With GGA-PBEsol, we obtain for Ga6Al4P8SbAs [Pm] an electron band mass of 0.17 m0.